{"compound": "PbHg2TeSSe", "space_group": "P21", "method": "optB86b-vdW", "remark": "doubtful: it includes the strain energy of another functional's geometry", "formation energy [eV per atom]": -0.17}
{"compound": "Mg2TiO4", "space_group": "P-3m1", "measured": "Mg2TiO4 (Fd-3m): formation enthalpy -2164 kJ/mol (298 K)", "method": "SevenNet-l3i5 (machine-learned potential)", "formation energy [eV per atom]": -2.81}
{"compound": "Ba2CaSiO", "space_group": "C2/m", "method": "PBEsol", "formation energy [eV per atom]": -1.32}
{"compound": "ordered ZnSe0.75Te0.25", "space_group": "Pmm2", "method": "LDA", "formation energy [eV per atom]": -0.43}
{"compound": "Na2HgSiS2Se2", "space_group": "C2", "method": "r2SCAN", "formation energy [eV per atom]": -0.85}
{"compound": "Cu3Sb", "space_group": "I4/mmm", "measured": "Cu3Sb (phase not stated): formation enthalpy -2.5 kcal/mol (298 K)", "method": "PET-OMat-S (machine-learned potential)", "formation energy [eV per atom]": 0.09}
{"compound": "Cu4SiGeTe6", "space_group": "Cm", "method": "r2SCAN", "formation energy [eV per atom]": -0.11}
{"compound": "MgSc3Pt2", "space_group": "P4/mmm", "method": "r2SCAN+SOC", "formation energy [eV per atom]": -0.91}
{"compound": "Ag3SbO4", "space_group": "P-43n", "method": "HSE06", "formation energy [eV per atom]": -0.53}
{"compound": "Pb5ZnS3Se3", "space_group": "R3", "method": "r2SCAN+rVV10+SOC", "formation energy [eV per atom]": -0.42}
{"compound": "PtCuZn", "space_group": "I4mm", "method": "HSE06", "formation energy [eV per atom]": -0.40}
{"compound": "BaYAuTe3", "space_group": "P21/m", "method": "PBEsol", "formation energy [eV per atom]": -1.24}
{"compound": "Y3Mg2Al", "space_group": "P4/mmm", "method": "HSE06", "remark": "doubtful: it includes the strain energy of another functional's geometry", "formation energy [eV per atom]": -0.27}
{"compound": "Sb4Te4SeS", "space_group": "P2/m", "method": "r2SCAN+rVV10", "formation energy [eV per atom]": -0.20}
{"compound": "PdNiSi2", "space_group": "Pmn21", "method": "MACE-MPA-0 (machine-learned potential)", "formation energy [eV per atom]": -0.49}
{"compound": "Al7P2As3Sb2", "space_group": "R3m", "method": "HSE06", "formation energy [eV per atom]": -0.51}
{"compound": "CdI2-type SnSe2", "measured": "formation enthalpy -125 kJ/mol (298 K)", "method": "r2SCAN+D3(BJ)", "formation energy [eV per atom]": -0.44}
{"compound": "CdZn3Se3Te", "space_group": "R3m", "method": "PBEsol", "formation energy [eV per atom]": -0.56}
{"compound": "Y2C", "space_group": "Cmcm", "method": "optPBE-vdW", "formation energy [eV per atom]": -0.34}
{"compound": "Cd3Sc3As3SeS2", "space_group": "Cm", "method": "r2SCAN", "formation energy [eV per atom]": -1.00}
{"compound": "Zr3VRu4", "space_group": "Im-3m", "method": "SevenNet-0 (machine-learned potential)", "formation energy [eV per atom]": -0.47}
{"compound": "LaSnSbO6", "space_group": "P312", "method": "PBEsol", "formation energy [eV per atom]": -2.19}
{"compound": "ordered Sn0.5Si0.125Ge0.375", "space_group": "R3m", "method": "HSE06", "formation energy [eV per atom]": 0.12}
{"compound": "CaCoGeSi2", "space_group": "I4mm", "method": "mBEEF", "formation energy [eV per atom]": -0.36}
{"compound": "KNaO", "space_group": "P4/nmm", "method": "LDA", "formation energy [eV per atom]": -1.46}
{"compound": "CaPdAgZn", "space_group": "R3m", "method": "PBEsol", "formation energy [eV per atom]": -0.39}
{"compound": "Rb2Na2HfS4", "space_group": "C222", "method": "TPSS", "remark": "doubtful: it includes the strain energy of another functional's geometry", "formation energy [eV per atom]": -1.36}
{"compound": "Li2YLuS4", "space_group": "I-4m2", "method": "SCAN", "formation energy [eV per atom]": -2.11}
{"compound": "HfNbCSi", "space_group": "Pmn21", "method": "PBEsol", "formation energy [eV per atom]": -0.52}
{"compound": "ScAu2Sn", "space_group": "I4/mmm", "method": "rev-vdW-DF2", "formation energy [eV per atom]": -0.55}
{"compound": "La4SeS3Cl4", "space_group": "Pm", "method": "SevenNet-l3i5 (machine-learned potential)", "formation energy [eV per atom]": -2.27}
{"compound": "Sn2H3Br", "space_group": "Cmcm", "method": "rVV10", "formation energy [eV per atom]": -0.05}